1. low-density amorphous InGaZnO4 (5.24 g/cm³), O atom (bonded to 1 In, 1 Ga and 1 Zn; 3.01 Å from the defect) at interstitial H (charge -1; as H on metal; nearest metals In at 1.8 Å, In at 2.8 Å, Ga at 3.0 Å, Zn at 3.2 Å and In at 3.3 Å): LAK on r²SCAN geometries (remark: such values missed their lab check; a learned potential made the glass; usually not the lowest form at this charge; includes a lasting rearrangement of the glass) NQCC C_Q for ¹⁷O 3.85 MHz